First-principles data

We ran transition-state theory on HSE06-D3(BJ)//r2SCAN+rVV10 (no better than guessing on published processes) on the initial uptake of SiH2Cl2 with no inhibitor on bare Si0.5Ge0.5(100), with buckled dimers (p(2×2)) versus amorphous Al2O3 with 7.2 OH per nm² (precursor pressure of 10 Pa) (remark: r2SCAN+rVV10 missed its lab check on sticking probabilities; first steps on ideal surfaces, not a film's selectivity; one patch of a glass that a learned potential made; the limits are for a further step that takes 1 s or no time; the slab has a lower form; this approach missed its lab check on selectivity; uptake on Al2O3 may be too high; uptake on bare SiGe may be too low) and found that its log10[r_uptake(bare SiGe)/r_uptake(Al2O3)] at 500 °C (lower bound) is -3.6, its log10[r_uptake(bare SiGe)/r_uptake(Al2O3)] at 600 °C (lower bound) is -4.8, its upper bound on the base-10 logarithm of the ratio of the uptake rate on adsorbate-free SiGe to that on Al2O3 at 500 °C is -1.6 and its upper bound on the base-10 logarithm of the ratio of the uptake rate on adsorbate-free SiGe to that on Al2O3 at 600 °C is -1.7.